Calculated properties

According to PET-OMat-S (machine-learned potential), Al5N2PAs2 [R3m] has an E_f of -0.51 eV per atom. According to r2SCAN meta-GGA, TaRh2Al3 [P4/mmm] has a DOS near E_F (about ±0.2 eV) of 0.330 states/eV per atom. At the DFT (PBEsol) level, PbSiS4 [I-4] shows an E_f of -0.34 eV per atom. According to SevenNet-0 (machine-learned potential), intermetallic Ta3Mo2 [R-3m] has an E_f of -0.24 eV per atom. According to TASK, Hg2Zn2SSe3 [R3m] has a calculated E_g of 0.67 eV. According to DFT-LDA, Ag2GeSiSe4 [Fmm2] has an electron effective mass of 0.27 m_0. According to LDA (VWN), AuPd [I41/amd] (on the lattice of PtPd) (remark: doubtful) has a mean Fermi velocity ⟨v_F⟩ of 3.506 10⁵ m/s. At the r2SCAN meta-GGA level, the barium titanium tantalum oxide Ba2TiTaO6 [P4/mmm] shows an elastic tensor component C33 of 312.3 GPa, an elastic tensor component C44 of 108.0 GPa, a VRH Poisson's ratio of 0.244, a polycrystalline P-wave velocity of 6.646 km s⁻¹, a transverse sound velocity v_t of the polycrystalline aggregate of 3.865 km s⁻¹ and a Debye temperature (elastic) of 538.4 K.